r2SCAN+rVV10 run on CoRhIrS4 (space group Imma) finished: volume = 17 Å³ per atom
r2SCAN run on TaSi2 (space group I4/mmm), (102) surface finished: surface energy = 2.1 J/m²